Relaxed structures from a DFT study of Al on La's site next to Zr on La's site in La2O3 (P-3m1)

They can include metastable forms, forms that only their symmetry keeps from distorting, and reference structures, such as a clean host or a free molecule. Many lattices were held, and may come from another functional. Learned potentials proposed many of the starting structures, and made any amorphous part.

A supercell with the defect (1 Al, 46 La, 72 O and 1 Zr atoms, net moment 1 μB), relaxed in HSE06:
120
Lattice="0 13.6321 0 11.8057 -6.816 0 0 -6.816 -12.254" pbc="T T T"
O 4.231 -7.012 -12.188
O 7.819 -6.809 -12.241
O 1.968 -3.064 -12.176
O 11.509 -0.196 -12.188
O 7.921 0.007 -12.24
O 0.037 0.062 -12.246
O 3.899 0.062 -12.246
La 9.866 -7.94 -10.759
La 11.785 -4.529 -10.751
La 1.968 -1.096 -10.755
La 5.875 -1.123 -10.759
La 3.956 2.287 -10.751
La 1.968 5.68 -10.788
La 5.907 -7.954 -10.746
La 7.83 -4.595 -10.739
La 0.026 -4.51 -10.725
La 3.909 -4.509 -10.725
La 9.834 -1.138 -10.746
La 7.911 2.221 -10.739
O 7.937 -9.147 -10.161
O 7.804 -2.331 -10.16
O 1.968 -5.694 -10.094
O 9.809 -5.679 -10.122
O 5.932 1.138 -10.121
O 1.968 1.223 -10.089
O 0.017 4.538 -10.062
O 3.918 4.538 -10.061
O 11.784 -9.075 -10.039
O 5.846 -5.643 -10.014
O 3.958 -2.259 -10.039
O 9.895 1.172 -10.014
O 9.793 -7.958 -8.356
O 5.949 -1.141 -8.355
O 5.934 -7.956 -8.277
O 7.812 -4.539 -8.293
O 11.793 -4.547 -8.313
O 1.968 -1.086 -8.291
O 9.808 -1.14 -8.277
O 3.948 2.27 -8.313
O 7.93 2.277 -8.293
O 1.968 5.668 -8.316
O 0.071 -4.504 -8.17
O 3.864 -4.504 -8.17
La 9.811 -5.686 -7.665
La 7.859 -2.288 -7.672
La 11.79 -2.284 -7.67
La 5.93 1.13 -7.665
La 1.968 1.159 -7.67
La 3.952 4.533 -7.669
La 7.882 4.528 -7.673
La 1.968 7.859 -7.652
La 11.785 -8.984 -7.61
La 5.861 -5.677 -7.619
La 3.956 -2.167 -7.61
La 9.88 1.139 -7.619
O 11.507 -6.751 -6.253
O 4.234 0.066 -6.253
O 7.885 -6.801 -6.068
O 9.855 -3.453 -6.124
O 5.871 -3.335 -6.057
O 7.857 0.015 -6.068
O 1.967 3.334 -6.139
O 5.886 3.364 -6.124
O 9.871 3.481 -6.056
O 0.016 6.737 -6.129
O 3.919 6.737 -6.129
O 1.967 -2.973 -5.801
La 11.796 -4.631 -4.754
La 3.945 2.185 -4.754
La 9.785 -7.91 -4.635
La 7.884 -4.553 -4.574
La 3.938 -4.458 -4.563
La 9.884 -1.158 -4.578
La 5.957 -1.094 -4.636
La 7.857 2.263 -4.574
La 11.803 2.358 -4.563
La 1.968 5.656 -4.633
La 5.858 5.658 -4.578
Zr 1.968 -1.456 -4.366
O 1.967 0.745 -4.289
O 0.062 -2.085 -3.954
O 3.874 -2.085 -3.955
O 9.864 1.14 -3.951
O 0.014 4.428 -3.953
O 3.922 4.429 -3.954
O 1.968 7.973 -4.045
O 5.877 7.956 -3.951
O 9.876 -5.63 -3.901
O 7.922 -2.282 -3.941
O 5.865 1.186 -3.901
O 7.82 4.534 -3.941
Al 1.967 1.032 -2.476
O 0.462 1.97 -2.283
O 3.472 1.971 -2.283
O 5.942 -1.164 -2.224
O 11.787 2.321 -2.199
O 1.968 5.718 -2.247
O 9.799 5.652 -2.224
O 3.954 9.137 -2.199
O 7.895 -4.561 -2.135
O 9.897 -1.168 -2.126
O 1.968 -0.72 -2.146
O 7.846 2.255 -2.135
O 5.845 5.648 -2.127
La 1.968 7.989 -1.569
La 9.954 -5.729 -1.503
La 7.87 -2.28 -1.534
La 3.91 -2.179 -1.494
La 5.787 1.088 -1.503
La 9.845 1.141 -1.514
La 0.098 4.42 -1.548
La 3.838 4.42 -1.548
La 7.871 4.536 -1.534
La 5.896 7.957 -1.514
La 0.026 11.454 -1.493
O 10.108 -3.562 -0.109
O 5.632 3.254 -0.109
O 1.968 10.385 -0.07
O 5.878 -3.404 -0.026
O 9.863 3.412 -0.026
